## Cd2P3Ra2 (space group C2/m)
r2SCAN+rVV10 results
volume: 28.2 Å^3/atom

## Cu2InLa2Rh5 (space group P4/mbm)
r2SCAN results
volume: 17.4 Å^3/atom

## BCl6Cu2 (space group Ibam)
r2SCAN+U+rVV10 results
volume: 23.2 Å^3/atom

## CaRhO3 (space group P6322)
r2SCAN results
volume: 13.4 Å^3/atom